Simulation summary

1. VOCl [Pmmn], free-standing 2D crystal, 1 layer: DFT-LDA (remark: doubtful: it includes the strain energy of another functional's geometry) formation energy from the elements -1.97 eV per atom
2. ordered Sn0.5Ge1.5NBr, free-standing 2D crystal: GGA-PBE formation energy from the elements -0.07 eV per atom
3. Cu2O [Pn-3m]: GGA-PBE (remark: doubtful: it includes the strain energy of another functional's geometry) formation energy from the elements -0.41 eV per atom; vs experiment: formation enthalpy = -168.6 kJ/mol (cuprite, 298 K)
4. CoNiBr4 [C2/m], free-standing 2D crystal, 1 layer: rev-vdW-DF2 formation energy from the elements -0.48 eV per atom
5. ordered Ga0.5Al0.5Sb0.75As0.25 [Cm]: DFT-LDA (remark: doubtful: it includes the strain energy of another functional's geometry) formation energy from the elements -0.18 eV per atom
6. VWSi4 [Cmmm]: vdW-DF-cx (remark: doubtful: it includes the strain energy of another functional's geometry) formation energy from the elements -0.43 eV per atom
7. GaAl2N3 [Cmc2_1]: GGA-PBEsol formation energy from the elements -1.22 eV per atom
8. ordered Na0.75Li0.25H2OCl [C2/m]: SevenNet-0 (machine-learned potential) formation energy from the elements -1.40 eV per atom
9. Zr2HO3 [Pn-3m]: MACE-MPA-0 (machine-learned potential) formation energy from the elements -2.68 eV per atom
10. Li3Ag2 [P4/mmm]: GGA-PBEsol formation energy from the elements -0.15 eV per atom
11. TiSn2Se6 [R-3], free-standing 2D crystal, 1 layer: PBE+D3(BJ) formation energy from the elements -0.44 eV per atom
12. HfZrTi2O8 [P2]: GGA-PBE (remark: doubtful: it includes the strain energy of another functional's geometry) formation energy from the elements -3.21 eV per atom
13. Ca2OsH6 [Fm-3m]: PET-MAD-S 1.6 (machine-learned potential) formation energy from the elements -0.68 eV per atom
14. AlCdZr2Ni4In2 [Amm2]: LAK (remark: doubtful: it includes the strain energy of another functional's geometry) formation energy from the elements -0.17 eV per atom
15. Bi2SbGaTe6 [Cm]: PET-OMat-S (machine-learned potential) (remark: doubtful: it includes the strain energy of another functional's geometry) formation energy from the elements -0.17 eV per atom
16. L12 Zr3Al: GGA-PBE formation energy from the elements -0.30 eV per atom
17. ScNbSe4 [P2/m]: rVV10 (remark: doubtful: it includes the strain energy of another functional's geometry) formation energy from the elements -1.02 eV per atom
18. Si3GeSn2 [Imm2]: MACE-MPA-0 (machine-learned potential) formation energy from the elements 0.13 eV per atom
19. LiSrSb [Pnma]: TPSS (remark: doubtful: it includes the strain energy of another functional's geometry) formation energy from the elements -1.02 eV per atom
20. Au3Bi [Pmmn]: revPBE (remark: doubtful: it includes the strain energy of another functional's geometry) formation energy from the elements -0.01 eV per atom
21. Hf2Sn2S5O3 [Cm]: SevenNet-l3i5 (machine-learned potential) formation energy from the elements -1.40 eV per atom
22. IrRu2NiGe2 [P-4m2]: GGA-PBEsol (remark: doubtful: it includes the strain energy of another functional's geometry) formation energy from the elements -0.04 eV per atom
23. ordered WZrS3Te0.5Se0.5, free-standing 2D crystal: PET-OMAD-S (machine-learned potential) formation energy from the elements -0.96 eV per atom
24. ordered Mg0.4Zn0.6O [Imm2]: SevenNet-l3i5 (machine-learned potential) formation energy from the elements -1.91 eV per atom
25. ordered In0.4Ga0.4Al0.2P [Imm2]: GGA-PBEsol formation energy from the elements -0.34 eV per atom
26. ordered BiSbS1.5Te1.5 [Cm]: r2SCAN+rVV10 (remark: doubtful: it includes the strain energy of another functional's geometry) formation energy from the elements -0.25 eV per atom
27. fluorite-type Al2Cu [Fm-3m]: DFT-LDA (remark: doubtful: it includes the strain energy of another functional's geometry) formation energy from the elements -0.22 eV per atom; vs experiment: Al2Cu (θ, I4/mcm): formation enthalpy = -40.2 kJ/mol
28. TiHfCN [R3m]: GGA-PBE (remark: doubtful: it includes the strain energy of another functional's geometry) formation energy from the elements -1.34 eV per atom
29. ordered In0.3Ga0.5Al0.2Sb [Pm]: PET-OMAD-S (machine-learned potential) formation energy from the elements -0.10 eV per atom
30. rhombohedral LaAlO3: DFT-LDA formation energy from the elements -3.66 eV per atom; vs experiment: formation enthalpy = -3588 kJ/mol for La2Al2O6 (298 K)
31. ordered In0.6Al0.4P [I-4m2]: GGA-PBEsol formation energy from the elements -0.34 eV per atom
32. W2MoS5Se [Cm]: GGA-PBE (remark: doubtful: it includes the strain energy of another functional's geometry) formation energy from the elements -0.82 eV per atom